Simulation summary

Crystal	Theory	Remark	Valence-band offset (film minus the substrate) [eV]	Conduction-band offset (film minus the substrate) [eV]
NaHoS2 (0001) [R-3m]/NaH (100) [Fm-3m] interface	r2SCAN+rVV10 with HSE06 band edges	4f levels left out	-0.287	-2.07
BaSe3 (001) [P-421m]/BaS (100) [Fm-3m] interface	r2SCAN+rVV10 with HSE06 band edges	-	-0.145	-1.35
SrO (100) [Fm-3m]/ZnTe (110) [F-43m] interface	r2SCAN+rVV10 with HSE06 band edges	-	-1.04	1.70
Sc2Te3 (001) [Fddd]/AlInP2 (100) [P-4m2] [zincblende (110)] interface	r2SCAN+rVV10 with HSE06 band edges	-	0.954	-0.904
AgInS2 (101) [I-42d]/Cu2O (110) [Pn-3m] interface	r2SCAN+rVV10 with HSE06 band edges	-	-0.574	-1.07
AgAlSe2 (101) [I-42d]/MoSe2 (0001) [P63/mmc] interface	r2SCAN+rVV10 with HSE06 band edges	-	-0.520	0.390
SnSb2Te4 (0001) [R-3m]/InF3 (01-12) [R-3c] interface	r2SCAN+rVV10 with HSE06 band edges	-	5.74	-0.483
MgO (100) [Fm-3m]/InGaO3 (11-20) [P63/mmc] interface	r2SCAN+rVV10 with HSE06 band edges	-	0.239	3.63
Ca4Bi2O (001) [I4/mmm]/ZnAl2Se4 (100) [I-4] interface	r2SCAN+rVV10 with HSE06 band edges	-	3.32	1.01
AlN (11-20) [P63mc]/Sb2Te3 (0001) [R-3m] interface	r2SCAN+rVV10 with HSE06 band edges	-	-1.58	3.85
CdS (110) [F-43m]/Mg3Sb2 (10-11) [P-3m1] interface	r2SCAN+rVV10 with HSE06 band edges	-	-1.73	-0.137
Xe (100) [Fm-3m]/LuN (100) [Fm-3m] interface	r2SCAN+rVV10 with HSE06 band edges	-	-4.36	1.54
R-3m RbHoS2(0001) on Fddd RuGa2(001)	r2SCAN+rVV10 with HSE06 band edges	4f levels left out	-0.539	2.03
BaZrN2 (001) [P4/nmm]/IrP3 (100) [Im-3] interface	r2SCAN+rVV10 with HSE06 band edges	-	-0.813	0.475
KPrTe2 (10-14) [R-3m]/SnO2 (100) [P42/mnm] interface	r2SCAN+rVV10 with HSE06 band edges	4f levels left out	3.22	1.97
F-43m CdSe(110) on I4/mmm Ca2ZnN2(001)	r2SCAN+rVV10 with HSE06 band edges	-	-1.39	-1.60